First-principles data

Formula; Symmetry; Case; Theory; Remark; Result
zinc-blende SiGe; -; gold-on-silicon substitution (Au_{Si}), an ordered alloy, charge +1, spin 1, about C1 symmetry, nucleus: Si with 4 Ge at 2.39 to 2.40 Å, 3.96 Å from the atom with the most spin; DD-PBE0 on HSE06 geometries; the ground state is unsure; Voronoi spin population of the atom 0.040 electrons
diamond-cubic germanium; No. 227; vacancy adjacent to a substitutional gallium atom (V_{Ge}–Ga_{Ge}), at the measured lattice, charge 0, spin 1/2, about Cs symmetry, nucleus: Ge with 3 Ge at 2.48 to 2.53 Å, 3.58 Å from the atom with the most spin, mean of 2 alike; r2SCAN on HSE06 geometries; sensitive to the k-mesh; Voronoi spin population of the atom 0.043 electrons
HfSiO4; I41/amd; F on O's site next to F on O's site, charge +1, spin 1/2, about C2 symmetry, nucleus: Si with 2 O at 1.63 Å and 2 F at 1.79 Å, with the most spin; DFT-HSE06; this charge is never the stable one; "Voronoi spin population of the atom 0.562 electrons; s-projected spin magnetization within the atom's PAW sphere 0.145 electrons; atomic p spin population ρp (PAW sphere) 0.146 electrons; d-orbital spin population in the atom's PAW sphere 0.016 electrons"
monoclinic hafnium dioxide; -; oxygen vacancy adjacent to a tungsten-on-hafnium substitution (V_{O}–W_{Hf}), charge 0, spin 1, on the O site with 4 Hf at a mean 2.20 Å, about C1 symmetry, nucleus: Hf with 6 O at 2.02 to 2.24 Å, 3.36 Å from the atom with the most spin; DFT-HSE06; -; "Voronoi spin population of the atom -0.012 electrons; s-projected spin magnetization within the atom's PAW sphere -0.001 electrons; atomic p spin population ρp (PAW sphere) -0.001 electrons; d-orbital spin population in the atom's PAW sphere -0.001 electrons"
rutile SnO2; P42/mnm; Cd on Sn's site, charge 0, spin 1, about D2h symmetry, nucleus: Sn with 6 O at 2.06 Å, 7.07 Å from the atom with the most spin, mean of 2 alike; DFT-HSE06; -; "Voronoi spin population of the atom 0.000 electrons; s-projected spin magnetization within the atom's PAW sphere -0.001 electrons; d-orbital spin population in the atom's PAW sphere 0.003 electrons"
zinc-blende GaAs; F-43m; As on Ga's site next to interstitial H, charge 0, spin 1/2, about C3v symmetry, nucleus: Ga with 4 As at 2.44 to 2.46 Å and 1 H at 2.62 Å, 2.46 Å from the atom with the most spin, mean of 3 alike; DD-PBE0 on HSE06 geometries; this charge is never the stable one; Voronoi spin population of the atom 0.004 electrons
4H-SiC; P63mc; Mg on Si's site next to O on C's site, 4H polytype, charge +1, spin 1/2, on the hexagonal site of C and the quasi-cubic site of Si, about C1 symmetry, nucleus: Si with 4 C at 1.85 to 1.89 Å, 1.85 Å from the atom with the most spin, the higher in isotropic coupling's size of 2 such; r2SCAN on HSE06 geometries; -; Voronoi spin population of the atom 0.002 electrons
zinc-blende gallium(III) phosphide; -; gallium vacancy adjacent to an oxygen-on-phosphorus substitution (V_{Ga}–O_{P}), charge -1, spin 1/2, about C1 symmetry, nucleus: P with 4 Ga at 2.36 to 2.41 Å, 7.44 Å from the atom with the most spin; r2SCAN on HSE06 geometries; -; Voronoi spin population of the atom 0.035 electrons
diamond cubic silicon; -; interstitial oxygen adjacent to a substitutional tellurium atom (O_{i}–Te_{Si}), charge +1, spin 1/2, about Cs symmetry, nucleus: Si with 3 Si at 2.32 to 2.35 Å and 1 Te at 2.68 Å, with the most spin, mean of 2 alike; DD-PBE0 on HSE06 geometries; probably depends on the cell's size; Voronoi spin population of the atom 0.112 electrons
HfZrO4 (HZO); No. 7; tungsten-on-hafnium substitution adjacent to a lanthanum-on-hafnium substitution (W_{Hf}–La_{Hf}), polar orthorhombic phase, Hf and Zr in alternate (001) planes, charge -1, spin 1, about C1 symmetry, nucleus: Hf with 7 O at 2.04 to 2.24 Å, 3.48 Å from the atom with the most spin; PBEsol on HSE06 geometries; -; Voronoi spin population of the atom 0.007 electrons
monoclinic ZrO2; P21/c; Se on O's site, charge -1, spin 1/2, on the O site with 3 Zr at a mean 2.09 Å, about C1 symmetry, nucleus: Zr with 7 O at 2.06 to 2.29 Å, 3.13 Å from the atom with the most spin; DFT-HSE06; -; "Voronoi spin population of the atom 0.170 electrons; s-projected spin magnetization within the atom's PAW sphere 0.013 electrons; atomic p spin population ρp (PAW sphere) 0.001 electrons; d-orbital spin population in the atom's PAW sphere 0.120 electrons; f-projected spin magnetization within the atom's PAW sphere 0.001 electrons"
alpha-quartz silicon dioxide; No. 154; interstitial potassium adjacent to a carbon-on-oxygen substitution (K_{i}–C_{O}), charge 0, spin 1/2, about C1 symmetry, nucleus: K with 8 O at 2.48 to 3.01 Å, part of the defect, 4.96 Å from the atom with the most spin; PBEsol on HSE06 geometries; -; Voronoi spin population of the atom 0.000 electrons
wurtzite AlN; P63mc; Mg on Al's site next to O on N's site, charge +1, spin 1/2, about Cs symmetry, nucleus: Mg with 3 N at 1.98 to 2.21 Å and 1 O at 2.02 Å, part of the defect, 2.21 Å from the atom with the most spin; r2SCAN on HSE06 geometries; -; Voronoi spin population of the atom 0.020 electrons
alpha-gallium(III) nitride; -; sulfur-on-nitrogen substitution adjacent to a manganese-on-gallium substitution (S_{N}–Mn_{Ga}), charge +1, spin 2, about Cs symmetry, nucleus: Ga with 4 N at 1.94 to 1.98 Å, 3.13 Å from the atom with the most spin, mean of 2 alike; DFT-HSE06; -; "Voronoi spin population of the atom 0.003 electrons; s-projected spin magnetization within the atom's PAW sphere 0.002 electrons; atomic p spin population ρp (PAW sphere) 0.001 electrons; d-orbital spin population in the atom's PAW sphere -0.001 electrons"
β-gallia; -; silver-on-gallium substitution (Ag_{Ga}), charge 0, spin 1, on the Ga site with 6 O at a mean 2.00 Å, about Cs symmetry, nucleus: Ag with 6 O at 2.08 to 2.18 Å, part of the defect and with the most spin; DFT-HSE06; -; "Voronoi spin population of the atom 0.854 electrons; s-projected spin magnetization within the atom's PAW sphere -0.010 electrons; atomic p spin population ρp (PAW sphere) -0.010 electrons; d-orbital spin population in the atom's PAW sphere 0.896 electrons; f-projected spin magnetization within the atom's PAW sphere -0.001 electrons"
β-Si3N4; P63/m; Hf on Si's site next to Hf on Si's site, charge -1, spin 1/2, about C1 symmetry, nucleus: Si with 4 N at 1.68 to 1.75 Å, 3.0 Å from the atom with the most spin; DFT-HSE06; -; "Voronoi spin population of the atom 0.072 electrons; atomic p spin population ρp (PAW sphere) 0.006 electrons; d-orbital spin population in the atom's PAW sphere 0.013 electrons"
C (carbon); No. 227; vacancy adjacent to a substitutional sulfur atom (V_{C}–S_{C}), charge -1, spin 1/2, about D3d symmetry, nucleus: C with 4 C at 1.53 to 1.55 Å, 4.08 Å from the atom with the most spin, mean of 12 alike; r2SCAN on HSE06 geometries; -; Voronoi spin population of the atom 0.003 electrons
A-lanthanum(III) oxide; -; oxygen vacancy adjacent to a zirconium-on-lanthanum substitution (V_{O}–Zr_{La}), charge +2, spin 1/2, on the O site with 4 La at a mean 2.39 Å, about C3v symmetry, nucleus: Zr with 6 O at 2.14 to 2.18 Å, part of the defect, 4.04 Å from the atom with the most spin; r2SCAN on HSE06 geometries; -; Voronoi spin population of the atom 0.056 electrons
ZrSiO4 (zirconium orthosilicate); No. 141; oxygen vacancy adjacent to a lanthanum-on-zirconium substitution (V_{O}–La_{Zr}), charge 0, spin 1/2, about Cs symmetry, nucleus: O with 1 Si at 1.63 Å and 2 Zr at 2.13 to 2.34 Å, 3.3 Å from the atom with the most spin, mean of 2 alike; r2SCAN on HSE06 geometries; this charge is never the stable one; Voronoi spin population of the atom 0.021 electrons
cubic Y2O3; Ia-3; N on O's site next to N on O's site, charge -1, spin 1/2, about C2 symmetry, nucleus: Y with 5 O at 2.25 to 2.35 Å and 1 N at 2.35 Å, 2.35 Å from the atom with the most spin, mean of 2 alike; PBEsol on HSE06 geometries; this charge is never the stable one; Voronoi spin population of the atom 0.027 electrons
MgO; Fm-3m; vanadium (V, which isn't a vacancy) on Mg's site, charge 0, spin 3/2, about Oh symmetry, nucleus: V with 6 O at 2.14 Å, part of the defect and with the most spin; DFT-HSE06; -; "Voronoi spin population of the atom 2.673 electrons; s-projected spin magnetization within the atom's PAW sphere 0.015 electrons; atomic p spin population ρp (PAW sphere) 0.017 electrons; d-orbital spin population in the atom's PAW sphere 2.593 electrons"